Simulation summary

crystal  case  method  remark  result
Si(100)-(2×1):H with one H bonded to each Si of every dimer  band of the skeletal bend at Si bonded to C, two O and Si (mixed with the skeletal bend at Si bonded to four Si; the higher in wavenumber of 2 such; one mode per cell) at the reacting site after the step Si-H* + Si(nPr)(OMe)3 → Si-Si(nPr)(OMe)2* + MeOH, A$_{cell}$ = 1.2 nm²  PBEsol  the product may have lower forms  harmonic vibrational frequency 401 cm-1
loss of one H atom from adsorbed AlH$_{2}$Cl to the surface, forming AlHCl* and H*, on Al-terminated Al$_{3}$Ta(110)  -  rev-vdW-DF2  -  d(Al–H) at the transition state for the bond being cleaved 2.53 angstrom; imaginary frequency of the transition state (magnitude, rigid slab) 377 cm-1; total net Bader charge of the adsorbed species in the TS geometry -1.04 e; zero-point energy correction to the forward activation energy -0.09 eV
isolated Br⁰–Hf⁰ atom pair  energetically most favorable electronic state identified  scalar-relativistic r2SCAN  -  highest occupied molecular orbital (HOMO) energy at r = 0.35 Å -2.64 eV; highest occupied molecular orbital (HOMO) energy at r = 0.4 Å -2.35 eV; highest occupied molecular orbital (HOMO) energy at r = 0.45 Å -2.16 eV; highest occupied molecular orbital (HOMO) energy at r = 0.5 Å -2.27 eV; highest occupied molecular orbital (HOMO) energy at r = 0.6 Å -3.40 eV; highest occupied molecular orbital (HOMO) energy at r = 0.7 Å -3.43 eV
dissociation of adsorbed (CH3)2NNH2 into adsorbed CH3N(CH2)NH2 and H on CH2CHCHCH2-precovered Mo(110) (1.8 CH2CHCHCH2 per nm²)  cell cross-section 1.12 nm^2  rev-vdW-DF2  this method missed its lab check on clean surfaces' barriers; any barrier to entering the layer is left out  TS energy vs. gas-phase reactant -1.02 eV